Simulation summary

formula; symmetry; case; functional; remark; result
PtAl; P213; free-standing 2.93 nm thick (100) film, 24 atomic layers, both faces Al/Pt-terminated and cut 0.92 Å above the next Al/Pt layer, 300 K, current along the less conductive in-plane <100> axis; PBEsol + non-self-consistent spin-orbit coupling on rescaled r2SCAN geometries; not checked against measurements; "ballistic conductance per width (Fermi level shifted by -0.2 eV) 9.61 G₀/nm; ballistic conductance per width (Fermi level shifted by -0.1 eV) 7.07 G₀/nm; ballistic conductance per width (Fermi level shifted by +0.1 eV) 6.01 G₀/nm; ballistic conductance per width (Fermi level shifted by +0.2 eV) 6.73 G₀/nm"
amorphous Si3N4 film surface with NH2 and NH site densities of 4.3 and 4.3 nm⁻², respectively; -; "RuO4 adsorbed on a full inhibitor layer of acetic acid (bound by AcOH + NH2* → C2H3O2* + NH3; 4.3 per nm²), 1.16 nm² of surface per supercell"; transition-state theory on rev-vdW-DF2//r2SCAN+rVV10; "not checked against measurements; one patch of a glass that a learned potential made; the slab has a lower form; with estimated vibrations"; "Arrhenius activation energy of molecular desorption (250 °C) 0.43 eV; log10 of the rate constant of molecular desorption in s⁻¹ (150 °C) 10.3; log10 of the rate constant of molecular desorption in s⁻¹ (250 °C) 11.3; log10 of the rate constant of molecular desorption in s⁻¹ (350 °C) 11.9"
an isolated pair of neutral Ir and Pb atoms; -; lowest electronic state found, classical scattering by the repulsive part of the potential, by centre-of-mass energy; scalar-relativistic ωB97M-V; not checked against measurements; "momentum-transfer cross section (at 100 eV) 6.05 Å²; momentum-transfer cross section (at 300 eV) 4.03 Å²; momentum-transfer cross section (at 1000 eV) 2.38 Å²; momentum-transfer cross section (at 3000 eV) 1.38 Å²"
B3 AlP; -; Fe in an interstitial position; r2SCAN with HSE06 band edges; "a lower state may be missing; a further charge may be stable"; "highest stable charge 2 e; lowest stable charge 0.00 e"